Task: estimate the PBEsol on HSE06 geometries result for Sc(Zr)–N(O) in m-zirconium oxide (charge +1, spin 1/2, on the O site with 3 Zr at a mean 2.09 Å, about C1 symmetry, nucleus: Zr with 7 O at 2.04 to 2.29 Å, 3.11 Å from the atom with the most spin) (remark: the isotropic part lacks core polarization).
Answer: axial hyperfine parameter b of ⁹¹Zr (defined by A∥ = a + 2b) -3.47 MHz

Task: estimate the r2SCAN meta-GGA result for Li on Ti's site in amorphous Ti38B25N37 (mean over sites) (remark: not checked against measurements; a learned potential made the glass).
Answer: ΔE_sub, reference: bulk Li, bulk Ti 1.24 eV

Q: What does r2SCAN on rescaled PBEsol geometries give for a freestanding 3 nm thick membrane with (111) surface orientation, made of nickel (Fm-3m, cubic) (15-monolayer film, J ∥ [1-21], 300 K) (remark: not checked against measurements)?
A: The G_ball/W is 56.0 G₀/nm, the G_ballistic/A is 1.44 ×10¹⁵ S/m², the ballistic conductance per area normalized to the bulk value is 0.858, the σ/σ_bulk (same constant τ) is 0.893 and the majority-spin ballistic conductance fraction G_maj/(G_maj + G_min) is 36 %.

Task: estimate the r2SCAN+rVV10 result for P42/nmc-phase HfO2 whose cation sites are 3.12% Al and whose anion sites are 1.56% H (σ = 0, single SQS configuration, Hf31AlO63H) (remark: the tetragonal cell is distorted, and is tetragonal only on average).
Answer: average effective coordination number of Al 4.0, average bond length of Al 1.806 angstrom, average effective coordination number of Hf 6.5, average bond length of Hf 2.126 angstrom, average effective coordination number of O 3.2 and average bond length of O 2.114 angstrom

Task: estimate the ωB97M-V/SMD//B3LYP-D4 result for the attack of HF2⁻, accompanied by NH4⁺, that cleaves the Si–Ge bond of Si(GeH3)3-GeH3 (a molecular model of SiGe) in water (3 additional explicit water molecules, 1 M preassociated etchant, direct pathway without adduct formation) (remark: this method missed its lab check; the change with temperature is unreliable; ωB97M-V's barriers for Ge and SiGe are far above those from measured etch rates).
Answer: Gibbs free energy barrier at 80 °C (largest rise from the reactants or any preceding minimum) 119.1 kJ mol⁻¹ and per-bond log10 TST rate (rate in s⁻¹) for 1 M preassociated etchant at T = 80 °C -4.7

Task: estimate the LAK on r2SCAN geometries result for an O atom (neighbours Zn at 1.95 Å (which has 4 O), In at 2.07 Å (5 O), In at 2.13 Å (5 O); 3.56 Å from the defect) at an O vacancy (charge 0; the missing O was bonded to 1 In and 3 Zn; nearest metals In at 1.5 Å, Zn at 1.9 Å, Zn at 2.2 Å, Zn at 2.9 Å and Zn at 3.3 Å) in amorphous InZnO_x (In/Zn = 1/1) (remark: such values missed their lab check; a learned potential made the glass).
Answer: ¹⁷O C_Q 4.80 MHz and asymmetry parameter of the nuclear quadrupole interaction 0.64

Q: What does r2SCAN on HSE06 geometries give for Be(Ga)–Al(Ga) in β-gallia (C2/m, monoclinic) (charge +1, spin 1, on the Ga site with 4 O at a mean 1.84 Å and the Ga site with 6 O at a mean 2.00 Å, about C1 symmetry, nucleus: Ga with 6 O at 1.92 to 2.16 Å, 2.16 Å from the atom with the most spin) (remark: the isotropic part lacks core polarization; in a test radical the isotropic part was over 25% off the all-electron value)?
A: The Fermi contact term for ⁶⁹Ga is -20.4 MHz and the axial hyperfine coupling constant b of ⁶⁹Ga (with A∥ = a + 2b) is -0.53 MHz.

Q: What does r2SCAN+rVV10 give for the reaction O-Ga(NMe2)2* + H2O → O-Ga(NMe2)(OH)* + HNMe2 (co-reactant's ligand exchange; following O-H* + Ga(NMe2)3 → O-Ga(NMe2)2* + HNMe2; the grafted Ga is bonded to two O of the surface) on bixbyite In2O3(111) ALD starting surface with 3.4 bridging hydroxyls (OH) per nm² (A = 1.78 nm² per surface cell) (remark: not checked against measurements)?
A: The E_ads of the unreacted molecule (negative = bound) is -1.28 eV, the reaction energy after desorption of the gaseous product, relative to the separated reactants is -0.14 eV, the overall reaction energy at the best site found, separated reactants to separated products is -0.20 eV, the reaction energy from separated reactants to adsorbed products, before desorption is -1.10 eV and the desorption energy of the gas-phase product is 0.96 eV.

Task: estimate the r2SCAN ΔSCF on r2SCAN+rVV10 geometries result for a C atom (in C2H3O2; bonded to 2 O and C) of the adsorbed product of the step OH* + AcOH → OAc* + H2O on hydroxylated rutile SnO2(110) slab, 4.7 terminal OH and 4.7 μ-OH per nm² (surface coverage 0.78 nm⁻²) (remark: not checked against measurements; the product may have lower forms).
Answer: chemical shift ΔEb of the carbon 1s binding energy relative to carbon bonded to 2 oxygen atoms and to carbon in AcOH vapour -1.29 eV, ΔBE_initial-state(C 1s) vs. C bonded to 2 O and C in AcOH(g) 0.39 eV and final-state contribution to the C 1s core-level shift relative to C bonded to 2 O and C in gas-phase AcOH -1.68 eV

Q: What does RPBE on r2SCAN geometries give for one impact of a neutral 50 eV Ar atom on bare Si(111), with adatoms and rest atoms (2×2) (along the normal, straight-in line passing 1.28 Å from Si (z = −1.3 Å) and 1.35 Å from Si (z = −1.8 Å), z from the top, slab at 0 K, when the projectile feels its largest force) (remark: not checked against measurements; one trajectory, not a mean)?
A: The potential energy relative to the slab at rest and the projectile at infinity is 15.39 eV.

Task: estimate the rev-vdW-DF2 result for the reaction Ti(CH3)2Cp2* → Ti(CH3)Cp2* + CH3* on N/Ti-terminated TiN(100) (remark: the barrier may be too low, as DFT didn't follow the whole path).
Answer: Ti-C bond length in the transition state (breaking bond) 3.49 angstrom, magnitude of the imaginary vibrational wavenumber at the saddle point, slab kept rigid 59 cm^-1, q_Bader(ads) at the TS -0.56 e and ΔE_ZPE‡ for the forward reaction -0.06 eV

Q: What does RPBE at r2SCAN's lattice give for Li(Ga)–F(N) in wurtzite gallium(III) nitride (charge 0, Cs symmetry, local vibrational mode: the 3rd highest of 6, mostly of atoms other than the defect's Li and F, in a phonon gap) (remark: its lab check passed, but had no case like this)?
A: The harmonic frequency calculated in the 72-atom host supercell with one k-point is 505 cm^-1.

Q: What does TASK on r2SCAN geometries give for MgZnO2 (Pmc2₁) with 12.5% Nb substitution for Mg (2.6×10²¹ cm⁻³) (ordered alloy, neutral dopants in a periodic supercell, undoped r2SCAN lattice parameters, without SOC) (remark: not checked against measurements)?
A: The energy shift of the top of the valence band on doping, with the cores of the host atoms lined up is -0.139 eV, the remaining spectral weight at the top of the valence band is 89 %, the Nb-projected weight of the valence-band edge is 0.6 %, the VBM exchange splitting ΔEex (minority − majority) is 0.020 eV, the CBM energy of the doped crystal relative to the pristine CBM, after alignment at the host cores is -0.262 eV and the spectral weight retained by the conduction band edge is 55 %.

Q: What does r2SCAN+rVV10 give for the band of the Si-O stretch of O bonded to Ir and Si (mixed with the rock of CH2 bonded to two C; 2 modes per cell) at the reacting site after the step O-H* + Ir(EtCp)(cod) → O-Ir(cod)* + EtCpH (cod = 1,5-cyclooctadiene) on α-cristobalite SiO2(101) with 4.9 single silanols per nm² (1.6 nm² cell) (remark: the product may have lower forms)?
A: The ⟨d⟩ of the stretching bonds is 1.593 angstrom, the Cartesian force constant of the bonded pair projected onto the bond axis is 30.6 eV/Å² and the weight of the assigned motion in the band is 31 %.

Task: estimate the harmonic transition-state theory on RPBE//rev-vdW-DF2 result for HCN* → CH* + N* on the Al-terminated Ni2Al3(10-11) surface.
Answer: base-10 logarithm of the forward reaction rate constant in s⁻¹ at 200 °C -0.8, base-10 logarithm of the forward reaction rate constant in s⁻¹ at 300 °C 1.7, base-10 logarithm of the forward reaction rate constant in s⁻¹ at 400 °C 3.4, log10 of the reverse rate constant in s⁻¹ at 300 °C, per site at unit coverages -15.6 and base-10 logarithm of the reactive sticking coefficient at 300 °C -0.7

Q: What does DFT (PBEsol) give for P42/nmc-phase Hf0.5Zr0.5O2 whose cation sites are 12.5% Ta and whose anion sites are 6.25% N (σ = 0, single SQS configuration, Hf14Zr14Ta4O60N4) (remark: the same calculation in r2SCAN+rVV10 missed its lab check; the tetragonal cell is distorted, and is tetragonal only on average)?
A: The mean static k value at fixed strain is 51.2, the smallest principal static relative permittivity, strain-clamped is 21.9, the intermediate principal static dielectric constant at constant strain is 54.1 and the largest principal static εr at constant strain is 77.7.

Task: estimate the r2SCAN+rVV10 result for a loss peak (mostly the O-H stretch of OH bonded to two Al; the higher in wavenumber of 2 such) in the infrared difference spectrum (after less before, reacting groups only, field normal to the surface, 20 cm-1 line width) of the step O-H* + Ru(EtCp)2 → O-Ru(EtCp)* + EtCpH on hydroxylated alpha-Al2O3 (0001) carrying 15.3 × 10¹⁴ bridging OH/cm² (in-plane cell area of 1.4 nm²) (remark: such values missed their lab check in r2SCAN+rVV10; the product may have lower forms).
Answer: harmonic normal-mode frequency 3865 cm^-1

Task: estimate the optB86b-vdW on r2SCAN geometries result for Zn(i) in hafnium diboride (P6/mmm, hexagonal) (remark: not checked against measurements; may not be converged with the cell's size; it pushes an atom of B off its site).
Answer: dissolution energy of Zn, referenced to bulk Zn 8.33 eV

Task: estimate the r2SCAN meta-GGA result for In migration by the vacancy mechanism in MoC (P-6m2) (on C's site, paired with a vacancy of C).
Answer: net Bader charge of the In atom in the transition state 0.24 e, transition-state indium magnetic moment 0 μB, relaxation volume at the saddle point 19.1 Å3, minimum In-C distance at the transition state 2.13 angstrom and minimum In-Mo distance at the transition state 2.36 angstrom

Task: estimate the r2SCAN meta-GGA result for Si on Hf's site next to Si on Hf's site in HfSiO4 (I41/amd) (charge +2, C1 symmetry, local vibrational mode: the 4th highest of 4 found about its light atoms, in a phonon gap) (remark: further local modes may be missing; may lie within the host's longitudinal optical band).
Answer: modal KE fraction (O neighbour, 1.68 Å from defect Si) 0.02 and angle between the c axis and the displacement of one of the two Si atoms in the defect 42 degrees

Task: estimate the HISS result for Al(B) in hexagonal boron nitride (total magnetic moment 0 μB for q = 0 and 1 μB for q = -1) (remark: one charge is never the lowest (negative U); this method missed its lab check).
Answer: (0/-) defect level above the top of the valence band 5.84 eV and (0/-) defect level below the bottom of the conduction band 0.42 eV

Q: What does r2SCAN+rVV10 give for one H2O molecule in amorphous phase of TiSi2O6 (at one cell's bottleneck, in a ring of 5 Ti, 7 Si and 12 O atoms, centred 1.82 Å from the nearest atom of the undisturbed glass, closest contact H to O 2.02 Å, at the transition state) (remark: a learned potential made the glass; one of the path's saddles is unconfirmed, so the barrier may be too low; a lower path may be missing)?
A: The 7th highest harmonic frequency from the guest-only partial Hessian is 230 cm^-1 and the 8th highest harmonic frequency from the guest-only partial Hessian is 210 cm^-1.

Q: What does RPBE give for a Sn adatom on Zr(0001) (remark: the same calculation in r2SCAN+rVV10 missed its lab check on barriers; the program warned about an electronic state; the slab's magnetism may be an artefact)?
A: The lowest-barrier direction's hop activation energy is 0.103 eV.

Q: What does DFT (PBEsol) give for an isolated W adatom on Ru(0001) with 25% Pd in the top layer (remark: not checked against measurements; the added element's arrangement is assumed)?
A: The lowest-barrier direction's hop activation energy is 1.676 eV.